First-principles data

formula  case  theory  remark  surface coverage θ from the molecules' van der Waals radii  maximum gap diameter, d<sub>max</sub> [Å]  ⟨z<sub>top</sub>⟩ of the adsorbed molecules relative to the surface [Å]
amorphous SiO2 with 4.1 OH per nm²  inhibitor layer of benzoic acid (bound by PhCOOH + OH* → C7H5O2* + H2O), 1.45 nm² cell, 0.7 molecules per nm²  r²SCAN+rVV10  one patch of a glass that a learned potential made; the slab has a lower form  0.30  8.7  1.5